DFT results

crystal & space group & case & method & result \\
\hline
Mg5(AsO4)3F & P63/m & - & G0W0@r2SCAN (with r2SCAN's spin-orbit coupling added) & smallest direct bandgap in single-shot GW (G₀W₀) with spin–orbit effects 7.21 eV; calculated difference between the direct and fundamental band gaps (G0W0+SOC) 0.15 eV \\
Ag3SbO4 & P4122 & gap: HSE06, wavelength: 589, thickness: 500 & r2SCAN with independent particles and HSE06's gap & polarization-dependent absorption edge shift 0.42 eV; optical absorption coefficient α at 589 nm 4.07 per μm; photovoltaic efficiency limit for an absorber thickness of 500 nm 19.5 %; independent-particle electronic dielectric constant 5.25 \\
Fe$_{9}$Ca$_{4}$O$_{17}$ & C2 & - & r2SCAN+rVV10 & phonon mean free path at which the normalized cumulative κ$_{L}$ reaches 0.5 (BTE with r2SCAN, T = 300 K) 39.3 nm; proportion of heat-carrying phonon scattering due to four-phonon interactions in an r2SCAN BTE calculation at room temperature 5.1 % \\
γ-CuBr(100) surface & - & - & r2SCAN meta-GGA & surface energy γ 0.12 J/m^2 \\
Ru$_{3}$Mo & P$\bar{6}$m2 & - & r2SCAN meta-GGA & B$_{0}$ 315 GPa \\
WFe2 & P63/mmc & - & r2SCAN meta-GGA & mean atomic volume 12.9 Å³ per atom \\
AlPdLi$_{2}$ & F$\bar{4}$3m & - & r2SCAN meta-GGA & current spin polarization P (majority minus minority) 0.00 %; smallest principal value of the plasma frequency tensor 7.64 eV; largest principal value of the plasma frequency tensor 7.64 eV; ρλ figure of merit 8.2 10⁻¹⁶ Ω m²; ρ$_{0λ}$ along the optimal transport axis 8.2 10⁻¹⁶ Ω m²; resistivity scaling figure of merit ρ$_{0}$ × λ (worst axis) 8.2 10⁻¹⁶ Ω m² \\
Co1 Ge1 Na2 O4 & Pmn2$_1$ & - & r2SCAN+U & thermal-conductivity-weighted median phonon mean free path Λ$_{50}$ at room temperature (Boltzmann transport, r2SCAN with Hubbard U) 47.0 nm; relative weight of four-phonon processes in the scattering of heat-conducting phonons at room temperature (r2SCAN+U Boltzmann transport) 8.1 %; gain in phonon thermal conductivity at room temperature with a single isotope per element (r2SCAN with a Hubbard U) 0.72 % \\